Q: What does DFT (PBEsol) give for a (1 0 0)-oriented surface of PbSn4Se5 (space group I4/mmm) (8.5 Å thick layer)?
A: The surface energy per unit area is 0.33 J m⁻².

Q: What does DFT (PBE) give for the (0001) surface of covellite CuS (space group P63/mmc) (13.7 Å film)?
A: The surface energy per unit area is 0.56 J m⁻².

Task: estimate the DFT (PBEsol) result for the (110) surface of rock-salt NaCl (space group Fm-3m) (5.9 Å film).
Answer: surface energy per unit area 0.37 J m⁻²
As measured, NaCl (Fm-3m) has a surface energy of 0.3 J/m² (experimental).

Q: What does PET-OMat-S (machine-learned potential) give for the (111) surface of NaTl-type LiZn (space group Fd-3m) (10.7 Å film)?
A: The surface energy per unit area is 0.65 J m⁻².

Q: What does DFT (PBE) give for a (1 0 0)-oriented surface of GeSiO4 (space group P-42_1m) (6.5 Å thick layer)?
A: The surface energy per unit area is 0.85 J m⁻².

Task: estimate the WC result for the (110) surface of B2 LuAu (space group Pm-3m) (20.0 Å film) (remark: doubtful: it includes the strain energy of another functional's geometry).
Answer: surface energy per unit area 1.21 J m⁻²

Task: estimate the r2SCAN meta-GGA result for a (1 0 0)-oriented surface of Ag3Al (space group Pmmn) (6.9 Å thick layer).
Answer: surface energy per unit area 0.97 J m⁻²

Q: What does PET-OMAD-S (machine-learned potential) give for the (001) surface of HfZrN2 (space group I41/amd) (4.5 Å film)?
A: The surface energy per unit area is 1.47 J m⁻².

Q: What does DFT-LDA give for a (0 0 1)-oriented surface of alpha-cristobalite silicon(IV) oxide (10.3 Å thick layer)?
A: The surface energy per unit area is 2.29 J m⁻².
Measurements on SiO2 (amorphous) find a mean surface energy of 0.26 J/m² (296 K, total surface energy (enthalpy), heat of solution).

Q: What does DFT (PBE) give for a (11-20)-oriented surface of CaHfO2F2 (space group R3m) (3.7 Å thick layer)?
A: The surface energy per unit area is 0.61 J m⁻².

Task: estimate the PBEsol+D3(BJ) result for the (111) surface of antifluorite Li2Se (space group Fm-3m) (10.3 Å film).
Answer: surface energy per unit area 0.69 J m⁻²

Q: What does PET-MAD-S 1.6 (machine-learned potential) give for a (0 1 0)-oriented surface of alpha-zirconium monosilicide (space group Pnma) (3.8 Å thick layer)?
A: The surface energy per unit area is 1.94 J m⁻².

Task: estimate the DFT (PBE) result for a (1 1 0)-oriented surface of galena (lead monosulfide) (space group Fm-3m) (8.3 Å thick layer) (remark: doubtful: it includes the strain energy of another functional's geometry).
Answer: surface energy per unit area 0.25 J m⁻²

Task: estimate the DFT (PBEsol) result for the (11-20) surface of GaBNSb (space group P3m1) (6.9 Å film).
Answer: surface energy per unit area 0.23 J m⁻²

Task: estimate the revPBE result for a (11-20)-oriented surface of RuRh (space group R-3m) (8.0 Å thick layer) (remark: doubtful: it includes the strain energy of another functional's geometry).
Answer: surface energy per unit area 2.46 J m⁻²

Q: What does PET-OMAD-S (machine-learned potential) give for a (0001)-oriented surface of hcp elemental lead (space group P6_3/mmc) (14.6 Å thick layer)?
A: The surface energy per unit area is 0.32 J m⁻².
Measurements on Pb (fcc, Fm-3m) find a mean surface energy of 0.61 J/m² (best value, extrapolated to 0 K).

Q: What does WC give for a (11-20)-oriented surface of Mg3ZnO4 (space group P3m1) (8.2 Å thick layer) (remark: doubtful: it includes the strain energy of another functional's geometry)?
A: The surface energy per unit area is 1.42 J m⁻².

Q: What does DFT (PBEsol) give for a (0 0 1)-oriented surface of Co2GeS2Se (space group P2_1) (11.1 Å thick layer)?
A: The surface energy per unit area is 0.93 J m⁻².

Q: What does DFT (PBE) give for the (101) surface of BaCo2As2 (space group I4/mmm) (7.3 Å film) (remark: doubtful: it includes the strain energy of another functional's geometry)?
A: The surface energy per unit area is 0.80 J m⁻².

Q: What does MACE-MPA-0+D3(BJ) (machine-learned potential) give for a (11-20)-oriented surface of potassium hexafluorobromate(V) (space group R-3) (11.3 Å thick layer)?
A: The surface energy per unit area is 0.15 J m⁻².

Q: What does MEAM (force field) give for the (101) surface of L10 FePt (space group P4/mmm) (10.9 Å film)?
A: The surface energy per unit area is 2.32 J m⁻².

Q: What does DFT (PBE) give for a (10-11)-oriented surface of anti-CdI2-type dititanium monoxide (space group P-3m1) (11.4 Å thick layer)?
A: The surface energy per unit area is 1.56 J m⁻².

Task: estimate the MACE-MPA-0 (machine-learned potential) result for a (1 1 0)-oriented surface of RuIr (space group P4/mmm) (3.8 Å thick layer).
Answer: surface energy per unit area 2.76 J m⁻²

Q: What does DFT (PBE) give for the (010) surface of TiAlAs (space group Fdd2) (8.9 Å film)?
A: The surface energy per unit area is 1.49 J m⁻².